{"formula": "Ba₂CaO₆Re", "sg": "#2", "xc": "r²SCAN", "mean Bader basin volume (Ba) [Å³]": 22.9, "mean Bader basin volume (Ca) [Å³]": 10.8, "mean Bader basin volume (Re) [Å³]": 9.1, "mean Bader basin volume (O) [Å³]": 13.5}